{"compound": "Ba2BiNbO6", "space_group": "C2/m", "method": "DFT (PBEsol)", "remark": "without LO-TO splitting", "ω_max(Γ) [cm^-1]": 739}
{"compound": "CaZnGa2Al", "space_group": "I-4m2, #119", "method": "PET-OMAD-S (machine-learned potential)", "bulk elastic modulus [GPa]": 61}
{"compound": "Hf3MoCN3", "space_group": "Amm2", "method": "r²SCAN+D3(BJ)-ATM", "calculated VBM–CBM gap [eV]": 0.00}
{"compound": "H3OI", "space_group": "R3m, #160", "method": "rVV10", "remark": "doubtful: it relaxed to a cell whose proportions differ from the given one's by over 8%; without LO-TO splitting", "ω_max(Γ) [cm^-1]": 2807}
{"compound": "Sc3Sn", "space_group": "P6_3/mmc, #194", "system": "on the lattice of Ti3Sn", "method": "r2SCAN meta-GGA", "DOS within ~0.2 eV of E_F [states/eV per atom]": 1.485}
{"compound": "Mg2HgZn3Te6", "space_group": "P3m1", "method": "r2SCAN meta-GGA", "length of lattice vector a [Å]": 4.455, "lattice parameter c [Å]": 21.93, "density [g/cm^3]": 5.335, "mean nearest-neighbour distance [Å]": 2.697}
{"compound": "In2Ga2BNP4", "space_group": "Cm, #8", "method": "HSE06 hybrid DFT", "calculated VBM–CBM gap [eV]": 0.73}
{"compound": "Al2S2Se", "space_group": "I4_1md, #109", "method": "optB88-vdW", "cell volume per atom [Å³ per atom]": 24.3}